Calculated properties

HSE predicts that Fe_Si in beta-silicon nitride (remark: this method missed its lab check on levels) has a full width at half maximum of the emission band at 300 K for hole capture at charge -2 of 0.63 eV.
HSE gives interstitial Ta in ferroelectric LiNbO3 (space group R3c) (remark: a lower state may be missing; an unsure finite-size correction; a charge may not be stable; the guest may have taken a host atom's site; this method missed its lab check on levels) a full width at half maximum of the emission band at 300 K for hole capture at charge +4 of 0.63 eV.